First-principles data

[r2SCAN+SOC] ordered Hf1.5Ti1.5MoGa2 (C2/m, No. 12): average DOS within approximately ±0.4 eV of the Fermi level = 0.447 states/eV per atom, formation energy referenced to the Cmmm phases of Ti3MoGa2 and Hf3MoGa2 = 29.25 meV per atom
[r2SCAN+rVV10] NiAu2Zn (I-4m2, No. 119): atomic volume = 14.6 Å³ per atom
[EAM (force field)] Ti2W3 (R-3m, No. 166), (0001) biaxial strain, ε∥ = +3%, ε⊥ = 0: strain-induced change in total energy = 42.95 meV per atom, mean in-plane stress σ∥ (positive = tensile) = 13.05 GPa
[PBE0] CsGeSbI6 (P312, No. 149): computed band gap Eg = 3.73 eV